| compound | symmetry | functional | result |
|---|---|---|---|
| In2BF5 | Cm | r2SCAN+rVV10 | band-gap shift per unit pressure 198 meV/GPa; calculated hydrostatic deformation potential of the gap (dE_g/dlnV) -5.56 eV; calculated derivative of the smallest direct gap with respect to ln V -5.62 eV; bulk modulus 28.1 GPa |
| Sr2Cu4GeSi3 | P-4m2 | r²SCAN | E_f -0.32 eV/atom |
| Hf2NaK3S6 | C2/m | r²SCAN | electron effective mass mn* (density of states) 1.3 m_e; CB effective density of states at 300 K 3.9e+19 cm^-3; energy separation to the next conduction band 0.10 eV; hole effective mass mh* 1.1 m_e; hole density-of-states effective mass 1.8 m_e; 300 K effective density of valence-band states NV 6.2e+19 cm^-3 |
| CrBaO3 | C2221 | r2SCAN+U | electron effective mass mn* (density of states) 9.6 m_e; CB effective density of states at 300 K 7.4e+20 cm^-3; splitting between the lowest CB and the next like-spin CB 0.00 eV; hole effective mass mh* 10 m_e; hole density-of-states effective mass 6.9 m_e; 300 K effective density of valence-band states NV 4.6e+20 cm^-3 |
| LaRhPt | P-6m2 | r²SCAN | Rh–Pt nearest-neighbor distance 2.52 Å; La–Rh nearest-neighbor distance 3.23 Å |
| Li3MnCl6 | P21/c | HSE | max abs(m) in Mn atomic spheres 3.75 μ_B |
| GaInSeS | P3m1 | r2SCAN+rVV10 | abs(CQ) for S 16.5 MHz; highest pure quadrupole resonance frequency of sulfur 8.25 MHz |
| Rh2La6N | P21/c | r²SCAN | spontaneous magnetization 0.034 T; spin polarisation at the Fermi level -11 % |
| TiMg14CaO16 | Pmmm | r2SCAN+U | E_f -2.97 eV/atom |
| IrPt2O6 | C2/m | r2SCAN+rVV10 | E_f -0.61 eV/atom |
| CoMn3Ti2 | R-3m | r²SCAN | E_f -0.19 eV/atom |
| ZnF2·2H2O | C2/m | r2SCAN+rVV10 shifted to the HSE06 gap | energy at which direct absorption first reaches 1 per micrometre 7.13 eV; calculated absorption onset energy minus bandgap 0.37 eV; energy at which direct absorption first reaches 10 per micrometre 8.79 eV; 589 nm absorption coefficient due to k-conserving transitions 0.00 per μm; ideal PCE at 0.5 μm absorber thickness (direct transitions only) 0.0 % |
| CrFeNiO4 spinel | P4122 | r2SCAN+U | electron effective mass m* 13.00 m_e |
| IrK3Rb2O6 | C2/m | r²SCAN | electron effective mass m* 24.00 m_e |
| CrHgCsBr6 | P312 | r2SCAN+U+rVV10 shifted to the HSE06 gap | energy at which direct absorption first reaches 1 per micrometre 3.09 eV; calculated absorption onset energy minus bandgap 0.06 eV; energy at which direct absorption first reaches 10 per micrometre 3.51 eV; 589 nm absorption coefficient due to k-conserving transitions 0.00 per μm; ideal PCE at 0.5 μm absorber thickness (direct transitions only) 2.9 % |
| Nb4CS5 | C2/m | r²SCAN | Vzz(C) -0.85 ×10²¹ V/m²; carbon electric field gradient (EFG) asymmetry parameter 0.75 |
| Ca2CoZnN | P4/mmm | r²SCAN | log-log slope of magnetic moment versus volume 2.42; bulk modulus 65.0 GPa |
| Bi2AgPd8 | C2/m | r²SCAN | Vzz(Ag) -1.79 ×10²¹ V/m²; silver electric field gradient (EFG) asymmetry parameter 0.63; Vzz(Bi) -14.2 ×10²¹ V/m²; bismuth electric field gradient (EFG) asymmetry parameter 0.43; abs(CQ) for Bi 145 MHz; highest pure quadrupole resonance frequency of bismuth 23.7 MHz |
| Cs3Ba2CeO6 | C2/m | r²SCAN | worst-axis ρ0λ 117 ×10⁻¹⁶ Ω m²; transport spin polarisation -100 % |
| Nb4Sr3O12 | Im-3 | r²SCAN | CIE L* 17; CIELAB a* (+ red, − green) 7; CIELAB b* -24; CIELAB chroma C* 25 |
| VCa2SrF8 | P2/m | r2SCAN+U | average volume of strontium atoms by Bader partitioning 15.8 Å^3; average volume of calcium atoms by Bader partitioning 11.5 Å^3; average volume of vanadium atoms by Bader partitioning 10.9 Å^3; average volume of fluorine atoms by Bader partitioning 14.3 Å^3 |
| AlMn5Zr2B2 | P4/mbm | r²SCAN | worst-axis ρ0λ 42.8 ×10⁻¹⁶ Ω m²; transport spin polarisation 38 % |
| Y8ZnTe4S3 | R-3m | r2SCAN+rVV10 | absorption cross section per unit volume of a small sphere in water from 400 to 700 nm 24 μm²/μm³; absorption cross section per unit volume of a small sphere in water from 700 to 1350 nm 11 μm²/μm³ |
| Na2PbF6 | P-31m | HSE | calculated direct band gap 5.68 eV; calculated Eg (with SOC) 5.66 eV; calculated smallest direct gap including spin–orbit coupling (SOC) 5.71 eV |